At the DFT-PBEsol level, the (11-20) surface of RbPdF6 (R-3m) (3.9 Å film) shows a density of states within about 0.2 eV of the Fermi level of 1.782 states/eV per atom.